Calculated properties

amorphous In-Zn-O with In:Zn = 5:1, H atom (neighbours In at 1.89 Å (which has 5 O), In at 1.92 Å (5 O); nearest O at 2.37 and 2.51 Å) at an O vacancy with one H 3.6 Å away (charge 0; as H on metal; the missing O was bonded to 4 In; the metals nearest to the vacant site are In at 2.0 Å, In at 2.2 Å, In at 2.4 Å, In at 2.5 Å and In at 3.5 Å)
functional: HSE06 on r2SCAN geometries
remark: not checked against measurements; a learned potential made the glass; it may ionize in a larger cell; this form is never the stable one in HSE06
isotropic ¹H hyperfine coupling: 14.8 MHz
principal ¹H hyperfine value (smallest in size): 14.0 MHz
principal ¹H hyperfine value (middle in size): 14.2 MHz
principal ¹H hyperfine value (largest in size): 16.2 MHz

formation of CH2OH* and H* from CH3OH* on the Ir(111) slab with Cp preadsorbed at a surface density of 1.9 nm⁻², surface cell area 1.61 nm²
functional: rev-vdW-DF2
remark: this method missed its lab check on clean surfaces' barriers; the layer has a lower arrangement that the search missed; any barrier to entering the layer is left out
energy of the transition state relative to the gas-phase reactant: 0.19 eV

fluorinated monoclinic HfO2(001), with 7.6 bridging F per nm², surface Hf atom (bonded to 2 F and 3 O, and to 2 F of the adsorbate; 0.8 Å below the adsorbate-free surface's top heavy atom) beside reacted F2 (split into 2 × F (on Hf)), coverage 0.95 per nm²
functional: r2SCAN on r2SCAN+rVV10 geometries
remark: one of several forms of this termination; the surface is metastable, as it has a lower form; other products may be lower
Bader charge of Hf (ground state): 2.75 e
Bader charge of Hf (with the core hole, counting its charge): 2.96 e

N_O substitutional defect near the Al2O3/Al0.25Ga0.75N(0001) interface, 2.9 Å into the amorphous Al2O3 from interface 2, the N face, (000-1), of Al0.25Ga0.75N against Al2O3, at a site bonded to 3 Al, Fermi level at the VBM of Al0.25Ga0.75N, against N2 molecules and O2 molecules
functional: HISS
remark: one site in one model; not checked against measurements
formation energy (charge 0): 5.75 eV
formation energy (charge -1): 8.15 eV

low-cristobalite SiO2(101) (single-silanol coverage: 4.9 nm⁻²), band of the C-C stretch of CH3 bonded to C (mixed with the rock of CH3 bonded to C; one mode per cell) at the reacting site before the step O-Ru(EtCp)* + N2H4 → O-Ru(NHNH2)* + EtCpH (earlier: Ru(EtCp)(dmpd) binds at O-H and loses dmpd as Hdmpd; dmpd = 2,4-dimethylpentadienyl), cell area 1.6 nm²
functional: rev-vdW-DF2
remark: not checked against measurements
infrared intensity (per cell, field normal to the surface): 0.0 km/mol

CH3NCH* dissociation to CH3NC* + H* on the RuAl(110) surface exposing both Al and Ru
functional: rev-vdW-DF2
remark: not checked against measurements
reaction energy (each species adsorbed separately): -0.06 eV

Al(C2H5)Cl2(ads) → Al(C2H5)Cl(ads) + Cl(ads) on Al-terminated NiAl(100)
functional: rev-vdW-DF2
Al-Cl distance in the transition state (breaking bond): 3.24 Å
magnitude of the transition state's imaginary frequency (rigid slab): 86 cm-1
net Bader charge on the adsorbate in the transition state: -1.47 e
zero-point correction to the forward barrier: -0.02 eV

(0001) facet of LaF3, ligand transfer F* + BCl3 → Cl* + BFCl2, which hands Cl to a top La atom (originally bonded to 9 F; already with 2 Cl in place of as many F), 1.33 nm² surface cell
functional: RPBE//r2SCAN+rVV10
remark: not checked against measurements; other bonds change too
adsorption energy before reaction (negative if bound): -0.04 eV
reaction energy (from the separated reactants to the separated products): -0.43 eV
reaction energy (from the separated reactants to the adsorbed products, before desorption): -0.27 eV
desorption energy of the gaseous product: -0.17 eV

clean NbN(100), 0.78 nm² surface cell
functional: r2SCAN+rVV10
work function: 3.18 eV

AlN(0001) with 75% of the surface Al atoms terminated by NH2 and 25% by NH3, after adsorption of 1.0 HCl/nm², removal of one surface atom as NH3(g), 1.00 nm² surface cell
functional: RPBE//r2SCAN+rVV10
remark: not checked against measurements; a rebuilt layer, which a real surface needn't reach; an upper bound; the polar slab has an unscreened field
removal energy (at the easiest site found, with any ligands taken from the surface): 1.00 eV

GeSe glass, reaction Ge-Ge + H2 → Ge-H + H-Ge of one molecule with one Ge-Ge bond, single reaction site chosen for low ETS, 2.7 Å bond, first shell of attacked Ge: 3 Se and 1 Ge, of leaving Ge: 2 Se and 2 Ge, θ at the leaving atom = 101°, 113° and 127° relative to the bond
functional: r2SCAN on r2SCAN+rVV10 geometries
remark: the same calculation in r2SCAN+rVV10 missed its lab check on reaction energies; a learned potential made the glass; other bonds change too
reaction energy (from the free gas and the empty glass, negative if favourable): 0.58 eV

Ba-doped polar orthorhombic Hf0.5Zr0.5O2 (Pca2₁) with Ba on 3.12% of cation sites and charge-compensating vacancies on 1.56% of O sites, (001) film with εxx = εyy = +1% in the film plane, one Zr16Hf15BaO63 SQS supercell, homogeneous reversal, former spacer layers carrying the polarization afterwards and former polar layers acting as spacers
functional: r2SCAN+rVV10
mean travel of the anions relative to the cations: 0.516 Å
effective charge of an anion over its travel: -1.92 e

amorphous indium gallium zinc oxide with an atomic ratio of In:Ga:Zn = 5:1:3, O atom (neighbours Zn at 1.95 Å (which has 3 O), In at 2.10 Å (5 O), In at 2.28 Å (6 O), In at 2.32 Å (5 O); 2.02 Å from the defect) at an O vacancy holding one H (charge +1; as H on metal; the missing O was bonded to 2 In and 2 Zn; nearest metals Zn at 1.9 Å, Zn at 2.0 Å, In at 2.2 Å, In at 2.4 Å and Ga at 3.3 Å)
functional: LAK ΔSCF on r2SCAN geometries
remark: not checked against measurements; a learned potential made the glass; without the cell's charged background, about 0.2 eV higher per unit of positive charge
core-level O 1s binding-energy shift (relative to its element's mean in the defect-free film): -0.07 eV

CoPtO2 [R-3m]
functional: PBEsol + Boltzmann transport
remark: the same calculation in r2SCAN missed its lab check; may not be converged
phonon-limited resistivity at 673 K (along a): 6.21 μΩ cm
phonon-limited resistivity at 673 K (along c): 1160 μΩ cm
phonon-limited resistivity at 673 K (averaged over directions): 9.29 μΩ cm

zinc-blende InSb, substitutional Pb on the In site, using elemental reference phases for the atomic chemical potentials
functional: HSE06
remark: an unsure finite-size correction; not checked against measurements
formation energy with Fermi level in mid gap: 0.79 eV
most stable charge with Fermi level in mid gap: 1 e
formation energy with Fermi level at valence band top (charge +1): 0.61 eV

aqueous conversion of [Y(C6H4O7)(H2O)5]⁻ (square antiprismatic, singlet, ligand bound by 1 alcohol O and 2 carboxyl O) to [Y(C6H5O7)(OH)(H2O)4]⁻ (dodecahedral, singlet, ligand bound by 1 alcohol OH and 2 carboxyl O, protonated at coordinated alcohol O), balanced by liquid water; ligand, in any protonation state: citrate
functional: ωB97M-V/SMD//B3LYP-D4 with 12 explicit outer waters and a learned potential's vibrations
remark: not checked against measurements; unsure by about 10 kJ/mol
standard Gibbs energy change at 25 °C: 10.0 kJ/mol